[HSE06] rhombohedral perovskite LaAlO3, complex of a Mg-on-Al substitution and a Mg-on-Al substitution (remark: a level of Mg_Al–Mg_Al may be missing): association energy for Fermi level in the middle of the gap (positive means attraction) = -0.27 eV, association energy for Fermi level at the conduction band minimum (positive means attraction) = -0.27 eV
[HSE06] low quartz (SiO2), complex of a F-on-O substitution and a N-on-O substitution (remark: F_O–N_O(0) is lower with its parts further apart): association energy for F_O^+1 + N_O^-1 → (F_O–N_O)^0 (positive means attraction) = 1.58 eV